Simulation summary

In4AlGaAs2Sb4 in Cm by PBEsol => formation energy referenced to the Imm2 phases of In2AlAsSb2 and In2GaAsSb2 0.310 meV/atom